DFT results

According to HSE06 ΔSCF, an O atom (bonded to 1 Al at 1.80 Å, 1 Ga at 1.90 Å and 2 Zn at 2.01 to 2.19 Å; 2.6 Å from the defect's centre; 0.4 Å into the amorphous Al2O3 from the interface) at an O vacancy with added N (charge +2; spin moment 1 μB; 0.6 Å into the amorphous InGaZn4O7 from the interface) in a stack of bilayer of a-Al$_2$O$_3$ on top of a-InGaZn$_4$O$_7$ (remark: atoms' shifts narrowly missed their lab check; one small model of the interface; the mean of any spin-split line; includes a wider rearrangement of the stack) has a core-level O 1s binding-energy shift (relative to the same atom without the defect) of 0.16 eV.
At the PBEsol ΔSCF on r2SCAN+rVV10 geometries level, an O atom (in C2H3O2; bonded to C, and to Hf of the surface) of reacted acetic acid (split into C2H3O2 (on Hf) and H (on O)) on bare amorphous HfO$_2$ substrate (surface coverage 0.84 nm⁻²) (remark: not checked against measurements; one small patch, and a learned potential made the glass; other products may be lower) shows a core-level O 1s binding-energy shift (relative to O bonded to C in gaseous AcOH) of -1.08 eV.
At the HSE06 ΔSCF on r2SCAN geometries level, an O atom (of a hydroxyl; neighbours In at 2.22 Å (which has 6 O), In at 2.24 Å (4 O), In at 2.46 Å (6 O); H at 1.004 Å; 1.0 Å from the defect) at interstitial H (charge -1; as a hydroxyl; nearest metals In at 2.5 Å, In at 2.6 Å, In at 2.7 Å, In at 2.8 Å and In at 2.9 Å) in amorphous In$_2$O$_3$ (remark: a learned potential made the glass; it may ionize in a larger cell; metals trap two of the electrons, and in HSE06 such forms are almost never as stable as charge +1; includes a lasting rearrangement of the glass; without the cell's charged background, about 0.2 eV higher per unit of positive charge) shows a core-level O 1s binding-energy shift (relative to its element's mean in the defect-free film) of 1.42 eV.
According to HSE06 ΔSCF on r2SCAN geometries, a Si-on-Hf antisite defect complexed with a vacant O site in zircon-type HfSiO$_4$ (charge +2, atom: O with 2 Si at 1.66 to 1.76 Å and 1 Hf at 2.32 Å, 4.3 Å from the defect) (remark: such values missed their lab check) has a core-level O 1s binding-energy shift (relative to the perfect crystal) of 1.59 eV.